DFT results

Within ωB97M-V//ωB97X-D3(BJ), the gas-phase dissociative electron attachment e⁻ + GeMe3(NCO) → GeMe2(NCO) + CH3⁻ (remark: not checked against measurements) is found to have a thermodynamic threshold (T = 0 K) of 3.37 eV. Within r2SCAN-D4//ωB97X-D3(BJ), the gas-phase dissociative electron attachment e⁻ + AlH2(iPr) → AlH2⁻ + iPr (remark: not checked against measurements) is found to have a thermodynamic threshold (T = 0 K) of 1.75 eV. gas-phase negative ion formation via e⁻ + WCl(OH) → W(OH)⁻ + Cl was studied in r2SCAN-D4//ωB97X-D3(BJ) (remark: not checked against measurements; a ground state's spin is unsure), where its thermodynamic threshold (T = 0 K) equals 3.85 eV. the gas-phase ion-pair formation e⁻ + HfCl4(py) → HfCl4⁻ + pyridine⁺ + e⁻ (py: pyridine) was studied in PBE0-D3(BJ)//ωB97X-D3(BJ) (remark: not checked against measurements), where its thermodynamic threshold (T = 0 K) equals 8.81 eV. Within ωB97M-V//ωB97X-D3(BJ), the gas-phase dissociative electron attachment e⁻ + ZnMe(nBu) → ZnMe + nBu⁻ (remark: not checked against measurements) is found to have a thermodynamic threshold (T = 0 K) of 2.97 eV. Within PBE0-D3(BJ)//ωB97X-D3(BJ), the gas-phase dissociative electron attachment e⁻ + GaCl3(C2H4) → GaCl2(C2H4)⁻ (as loosely held pieces) + Cl (remark: not checked against measurements) is found to have a thermodynamic threshold (T = 0 K) of 1.39 eV. Within B2GP-PLYP-D3(BJ)//ωB97X-D3(BJ), dissociative ionization of gaseous Rh(CO)$_{3}$ by electron impact to give Rh(CO)$_{2}$ + CO⁺ + 2 e⁻ (remark: not checked against measurements) is found to have a thermodynamic threshold (T = 0 K) of 15.48 eV. Within r2SCAN-D4//ωB97X-D3(BJ), the gas-phase dissociative ionization e⁻ + RhMeF → RhMe + F⁺ + 2 e⁻ (remark: not checked against measurements; a ground state's spin is unsure) is found to have a thermodynamic threshold (T = 0 K) of 21.51 eV. the gas-phase dissociative ionization e⁻ + MoCp(OH) → MoCp⁺ + OH + 2 e⁻ was studied in ωB97M-V//ωB97X-D3(BJ) (remark: not checked against measurements), where its thermodynamic threshold (T = 0 K) equals 11.09 eV. Within PBE0-D3(BJ)//ωB97X-D3(BJ), e + SiHFI$_{2}$ → F + SiHI$_{2}$+ + 2e (dissociative ionization, gas phase) (remark: not checked against measurements) is found to have a thermodynamic threshold (T = 0 K) of 13.49 eV. Within B2GP-PLYP-D3(BJ)//ωB97X-D3(BJ), the gas-phase dissociative electron attachment e⁻ + MoCpF → MoF⁻ + Cp (remark: not checked against measurements; a ground state's spin is unsure) is found to have a thermodynamic threshold (T = 0 K) of 3.49 eV. Within PBE0-D3(BJ)//ωB97X-D3(BJ), the gas-phase dissociative electron attachment e⁻ + WCl5(NEtMe) → WCl5 + NEtMe⁻ (remark: not checked against measurements) is found to have a thermodynamic threshold (T = 0 K) of 1.60 eV.